Simulation summary

Crystal	Symmetry	Case	Functional	Remark	Result
PbHgS2	Pmn21	at 1 GPa	MS0	-	computed minimum direct band gap 0.438 eV
GeSi2Ta2V	Cmmm, No. 65	-	HSE06	-	volume per atom 15.0 Å³/atom
Cu2Se3Si	Cmc2_1, No. 36	-	PET-OMat-S (machine-learned potential)	-	heat of formation -0.28 eV atom⁻¹
Cd6S3Se2Te	P-4m2, No. 115	-	Stillinger-Weber (force field)	without LO-TO splitting	top zone-centre optical mode 367 cm^-1
AlBeInSe3Te	P1, No. 1	at 3 GPa	PBEsol	-	low-frequency dielectric constant 10.7
AgCuGeSeTe2	P2_1, No. 4	-	PET-OMat-S (machine-learned potential)	-	v_t (polycrystal) 1.587 km s⁻¹; θ_D from elastic constants 175.3 K
AlOY3	Pm-3m, No. 221	-	WC	-	lowest zone-center optical phonon frequency (negative if imaginary) 149.1 cm^-1
Pd7Zn	Fm-3m	-	r2SCAN	-	DOS within ~0.2 eV of E_F 1.465 states/eV per atom
Ge8SSe3Te4	R-3m, No. 166	-	LDA	doubtful: it includes the strain energy of another functional's geometry	heat of formation -0.15 eV atom⁻¹
IrSr2	Fm-3m, No. 225	-	HSE06	-	DOS within ~0.4 eV of E_F 0.635 states/eV per atom
HfNb2S6	P-31m, No. 162	-	HSE06+D3(BJ)	-	DOS within ~0.2 eV of E_F 0.382 states/eV per atom; shear modulus (VRH average) 43.17 GPa; Young's modulus (Voigt–Reuss–Hill average) 102.9 GPa; c11 182.0 GPa; c12 39.82 GPa; c13 10.79 GPa
ClCsF6	R-3, No. 148	-	LDA	-	computed minimum direct band gap 3.475 eV